Calculated properties

Ti$_{3}$MoSi$_{2}$ in Fmm2 was studied in vdW-DF3-opt1, where its formation energy equals -0.6 eV per atom.
Within PBEsol+DMFT, MgMoRh2 in P4/mmm is found to have a largest lasting moment of a d shell in the paramagnet of 0.137 μB, a largest instantaneous moment of a d shell of 1.793 μB and a mass enhancement of the quasiparticles of 1.136.
ordered In$_{0.25}$Ga$_{0.75}$N in P$\bar{4}$m2 (+2.25% strain applied along the [100] axis) was studied in PBEsol on HSE06 bands + spin-orbit coupling, where its electron mobility at 300 K (mean over directions) equals 1970 cm²/(V s), its electron mobility at 300 K (along the stress) equals 2043 cm²/(V s), its electron mobility at 300 K (across the stress, on average) equals 1933 cm²/(V s), its hole mobility at 300 K (mean over directions) equals 87.81 cm²/(V s), its hole mobility at 300 K (along the stress) equals 20.51 cm²/(V s) and its hole mobility at 300 K (across the stress, on average) equals 121.5 cm²/(V s).
Within OFR2, CaY$_{2}$Ag$_{2}$Au in I4mm is found to have a volume of 23 Å³ per atom.
In experiments on unstrained GeS2 (phase not stated), the band gap is 3.4 eV. GeS$_{2}$ in Fdd2 (shear strain of +4.5% between the [001] and [010] directions) was studied in r²SCAN, where its calculated band gap equals 2.8 eV.
Within GGA-PBEsol, Ta$_{5}$Ge in Cmmm (using the Ta$_{5}$Sn cell parameters) is found to have a density of states within about 0.2 eV of the Fermi level of 0.753 states/eV per atom.
Within r²SCAN, PtAg$_{3}$ in Pm$\bar{3}$m (+2% strain applied along the [111] axis) is found to have a volume of 17 Å³ per atom.
Ag$_{2}$Cu$_{2}$InSn in I4mm was studied in DFT-LDA, where its density of states within about 0.2 eV of the Fermi level equals 0.361 states/eV per atom.
Within SCAN, HfZrSi in Ima2 is found to have a density of states within about 0.4 eV of the Fermi level of 0.455 states/eV per atom.
ZrVNiSi$_{3}$ in Amm2 was studied in HSE, where its formation energy equals -0.5 eV per atom.
Within r²SCAN, WInO$_{4}$ in P2$_{1}$/c (-1.2% strain applied along the [100] axis) is found to have a volume of 12 Å³ per atom.
Within GGA-PBEsol, Cs2O8IBr in I-4m2 (+1% biaxial strain in the (001) plane) (remark: without LO-TO splitting) is found to have a highest zone-center phonon of 867 cm⁻¹.
HfTiMoZn in F$\bar{4}$3m was studied in PET-OMat-S (machine-learned potential), where its formation energy equals -0.1 eV per atom.
Within r2SCAN+D3(BJ)-ATM, Sc$_{2}$S in P6$_{3}$mc is found to have a density of states within about 0.2 eV of the Fermi level of 0.899 states/eV per atom.
Sb$_{2}$GaN$_{2}$As in P3m1 (using the In$_{2}$GaN$_{2}$As cell parameters) was studied in r²SCAN, where its mean distance to the nearest neighbour equals 2.148 Å and its mean distance from the Sb site to its first shell of neighbours equals 2.193 Å.
Within GGA-PBEsol, Hf$_{2}$CrN$_{3}$ in Immm (+0.75% (001) biaxial strain) (remark: without LO-TO splitting) is found to have a highest zone-center phonon of 626 cm⁻¹.
When BN (phase not stated) is measured, the density is 2.3 g/cm³ (ceramic, 298 K). BN in Fmm2 was studied in r2SCAN+rVV10, where its lattice constant a equals 2.502 Å, its lattice constant c equals 4.327 Å, its density equals 2.312 g/cm³, its mean distance to the nearest neighbour equals 1.443 Å, its shortest distance from B to its first shell of neighbours equals 1.443 Å and its longest distance from B to its first shell of neighbours equals 1.444 Å.
AlVO$_{4}$ in F$\bar{4}$3m (-2% (001) biaxial strain) was studied in r2SCAN-L, where its calculated smallest direct gap equals 3.543 eV.
Within SevenNet-l3i5 (machine-learned potential), ordered AgGaSe$_{0.5}$S$_{0.5}$Te in C2 is found to have a transverse speed of sound in a polycrystal of 1.589 km/s and an elastic Debye temperature of 176.0 K.
Within DFT-LDA, LiZn$_{2}$InO$_{4}$ in I$\bar{4}$2m is found to have a calculated band gap of 1.0 eV.
Within r²SCAN, Cs2PdS2 in Immm is found to have a hole mass (harmonic mean over directions) of 1.237 m_e.
Hf$_{2}$ZnCu in P4/mmm was studied in PET-OMAD-S (machine-learned potential), where its lowest optical phonon at the zone centre (negative if imaginary) equals 90.68 cm⁻¹.
Cr6N in P-31m was studied in BLYP, where its formation energy equals 0.0 eV per atom.
Ca$_{6}$Se$_{3}$S$_{2}$ in C2/m was studied in MACE-MPA-0+D3(BJ) (machine-learned potential), where its shear modulus (Hill average) equals 30.98 GPa, its Young's modulus (Hill average) equals 75.94 GPa, its highest zone-centre vibration of the computed cell equals 228.6 cm⁻¹, its energy of mixing from Ca6S5 and Ca6Se5 in the C2/m structure equals 14.29 meV/atom, its Poisson's ratio (Hill average) equals 0.226 and its longitudinal speed of sound in a polycrystal equals 5.273 km/s.
Ti3WPt2 in P4/mmm was studied in r²SCAN, where its density equals 12.65 g/cm³, its mean distance to the nearest neighbour equals 2.708 Å, its lattice constant a equals 3.227 Å, its lattice constant c equals 9.040 Å and its mean distance from the Pt site to its 14 nearest neighbours equals 2.918 Å.
Nb$_{3}$Ta$_{2}$Mo$_{4}$ in P$\bar{3}$m1 was studied in GGA-PBEsol (remark: doubtful), where its density of states within about 0.2 eV of the Fermi level equals 0.655 states/eV per atom.
Within r2SCAN+SOC, Cd$_{2}$MnI$_{6}$ in P$\bar{3}$1m is found to have a calculated band gap of 2.0 eV.
Ba$_{2}$AuP in Fm$\bar{3}$m was studied in r2SCAN+SOC, where its electron effective mass equals 0.17 electron masses.
SrGaTlS$_{4}$ in P4/nbm was studied in GGA-PBEsol, where its volume equals 24 Å³ per atom.
Within PET-OMat-S (machine-learned potential), Mg4CoPt3Sb4 in P-43m is found to have a formation energy of -0.6 eV per atom.
MoV$_{2}$N in P4/nmm was studied in r²SCAN (remark: without LO-TO splitting), where its highest zone-center phonon equals 542 cm⁻¹.
Within PBEsol on HSE06 bands + spin-orbit coupling, Ge$_{5}$Si in P3m1 (-0.8% strain applied along the [0001] axis) (remark: doubtful) is found to have a hole mobility at 300 K (mean over directions) of 2534 cm²/(V s), a hole mobility at 300 K (along the stress) of 4980 cm²/(V s) and a hole mobility at 300 K (across the stress, on average) of 1312 cm²/(V s).